Computed values

amorphous InGaZnO4 (cooled at 270 K/ps), defect-free by LAK on r2SCAN geometries (remark: such values missed their lab check; a learned potential made the glass) => mean size of the quadrupole coupling C_Q of ⁶⁷Zn (highest of 8 quenched samples) 26.7 MHz, scatter (1σ) of the mean size of the quadrupole coupling C_Q of ⁶⁷Zn (over 8 quenched samples) 2.3 MHz, mean size of the quadrupole coupling C_Q of ⁷¹Ga (mean over 8 quenched samples) 16.8 MHz, mean size of the quadrupole coupling C_Q of ⁷¹Ga (lowest of 8 quenched samples) 15.3 MHz, mean size of the quadrupole coupling C_Q of ⁷¹Ga (highest of 8 quenched samples) 19.2 MHz, scatter (1σ) of the mean size of the quadrupole coupling C_Q of ⁷¹Ga (over 8 quenched samples) 1.1 MHz